Calculated properties

Q: What does r2SCAN give for cubic ScN (Fm3̄m) (tensile loading in the [100] direction, uniaxial stress state) (remark: past the first instability in r2SCAN)?
A: The bond distance r_Sc–N (bond with the largest elongation, ε_tensile = 5%) is 2.361 Å, the bond distance r_Sc–N (bond with the largest elongation, ε_tensile = 7.5%) is 2.417 Å, the bond distance r_Sc–N (bond with the largest elongation, ε_tensile = 10%) is 2.473 Å, the bond distance r_Sc–N (bond with the largest elongation, ε_tensile = 12.5%) is 2.530 Å, the bond distance r_Sc–N (bond with the largest elongation, ε_tensile = 15%) is 2.586 Å and the bond distance r_Sc–N (bond with the largest elongation, ε_tensile = 17.5%) is 2.642 Å.